Formula & Space group & Case & Theory & Result \\
\hline
BaSnS3 & Pnma & (112) surface, ending in 2 S over 2 S and Sn, from the bulk band edges & HSE & electron affinity 4.19 eV \\
Gd$_7$RuI$_{12}$ (gadolinium ruthenium iodide) & No. 148 & neutral vacant gadolinium site (Va$_{Gd}$), 3a position, fractional coordinates 0, 0, 0, gadolinium-rich environment & r2SCAN+rVV10 & formation energy 0.35 eV \\